{"compound": "FeAlO3", "space_group": "R-3", "method": "r2SCAN+U", "modulus of elasticity in shear [GPa]": 118, "elastic modulus (E) [GPa]": 303}